Computed values

With r2SCAN, we obtain for BaLa₃Al₄O₁₂ (#229) a volume of 11 Å³ per atom. Calculations on Hf2GaGe (Pmma) with r2SCAN yield a bulk modulus of 136 GPa. Calculations on GdTiSiO₅ (#55) with r2SCAN+U yield a density of 5.90 g/cm³ and an energy above competing phases of 80 meV/atom. Calculations on ZnGa₃ON₃ (#1) with r2SCAN yield an electronic permittivity by r2SCAN of 5.18. With r2SCAN, we obtain for the (100) surface of CoSi3P3 (Cm) (no spin) (remark: may be polar) a surface energy of 1.4 J/m². With r2SCAN, we obtain for the Th₅N₄H₈(001) surface (#2) an ionization potential of 4.3 eV. Calculations on the (212) surface of TiNi2Pt (P4/mmm) (no spin) with r2SCAN yield a work function of 4.5 eV. Calculations on the Mo₃Zn(100) surface (#223) with r2SCAN yield a work function of 4.2 eV. Calculations on Ca₃Nb₄O₁₂Cl₂ (#15) with r2SCAN yield an energy of formation of -3.1 eV per atom. Calculations on HfZn (Cmcm) (slab: large) with r2SCAN (remark: −2.72 eV and −1.72 eV on other faces) yield an adsorption energy of F by r2SCAN of -2.56 eV. Calculations on Rb5AsSe4 (P21) with HSE06+D3 yield a calculated least direct gap of 2.57 eV and a density of 3.79 g/cm³. Calculations on Zr₅Cd₄PbB₈ (#187) with r2SCAN yield a net moment of 0.0 μB per atom. Calculations on Li4Pd2SnGe (R3m) with r2SCAN+rVV10 yield an energy of formation of -0.6 eV per atom. Calculations on GeSi8C9 (P31m) with r2SCAN+rVV10 yield a volume of 10 Å³ per atom. Calculations on Sr3SnI2 (C2/m) with r2SCAN+rVV10 yield an energy of formation of -1.3 eV per atom. Calculations on the (001) surface of HfHg (P21/m) (slab: large) with r2SCAN yield an adsorption energy of O by r2SCAN of -0.73 eV. With HSE06, we obtain for Ba₄WO₇ (#15) a calculated least direct gap of 3.94 eV, a density of 6.71 g/cm³ and an energy above competing phases of 9 meV/atom. With r2SCAN, we obtain for Ba7PdIr8F48 (P1) (remark: with spin-orbit coupling) an energy above competing phases of 32 meV/atom. Calculations on TbCo2P (Pnma) (no spin) with r2SCAN yield an energy of formation of -0.6 eV per atom. Calculations on ScTc₄As₂ (#136) with r2SCAN yield a calculated band gap of 0.0 eV. Calculations on RhAl (Pnma) with r2SCAN yield a density of 7.50 g/cm³, an energy above competing phases of 396 meV/atom, a cohesive energy of 5.29 eV/atom and a states at Fermi level of 0.35 per eV per atom. Experimentally, RhAl (Pm-3m) has a density of 8.1 g/cm³ (X-ray). With HSE06, we obtain for Cu₂SiSe₃ (#9) a calculated least direct gap of 1.45 eV. Calculations on TiTaB2 (Cmcm) with r2SCAN yield a shear modulus of 219 GPa and a Young's modulus of 513 GPa. Calculations on the H interstitial (Hᵢ) in Ni₄Rh (#87) with r2SCAN (remark: in a cell of 15 atoms) yield a binding energy of one added H atom of -0.19 eV and a volume that one added H atom takes up of 2.2 Å³.